r2SCAN predicts that CaRhSn [Pnma] has an energy of formation of -0.8 eV/atom.
r2SCAN+D4 gives BiZnO2F [P4mm] a density of 7.58 g/cm³ and an energy above competing phases of 33 meV/atom.
r2SCAN gives the (111) surface of TiNiB2 [Cmcm] (no spin) a work function of 4.4 eV.
r2SCAN predicts that KMnSe2 [I-4m2] has a shear modulus of 14 GPa and a Young's modulus of 36 GPa.
r2SCAN gives MnCo [Cmmm] a volume of 12 Å³/atom.
r2SCAN gives Ti2SbTe2 [P6_3/mmc] a bulk modulus of 32 GPa.
r2SCAN gives Ca2CuO3 (dicalcium cuprate) [Immm] an energy of formation of -2.4 eV/atom.
HSE06 predicts that SrLaAlGeO6 [R3] has a calculated least direct gap of 5.25 eV and a calculated band gap with spin-orbit coupling of 5.25 eV.
r2SCAN+rVV10 predicts that Hg2InBi5 [Cm] has a net moment of 0.0 μB/atom.
rev-vdW-DF2 predicts that ScSe3 [P-31m] has a volume of 33 Å³/atom.
r2SCAN gives the Sc9Zr4Re23(11-22) surface [P31m] a surface energy of 2.8 J/m2.
r2SCAN+rVV10 predicts that Rb4NaIn2TaSe8 [P4_2/nmc] has a volume of 30 Å³/atom.
r2SCAN predicts that Ga(OH)2F [P2_12_12_1] has a density-of-states mass of the electrons of 0.42 mₑ, a density-of-states mass of the holes of 10.73 mₑ, an electrons' least distance to the next band, among the states near their edge of 2.42 eV, an electron mass in the lightest direction of 0.42 mₑ, an electron mass in the heaviest direction of 0.43 mₑ and a distance from the electrons' edge to the other spin's of 0.00 eV.
HSE06 gives Sr2Ca3SF8 [P-3m1] a calculated band gap of 4.8 eV.
HSE06 gives Nd8O9Se3 [C2/m] (remark: 4f levels left out) a calculated least direct gap of 3.80 eV.
HSE06 gives Cs3Mg2F7 [I4/mmm] a calculated least direct gap of 8.87 eV.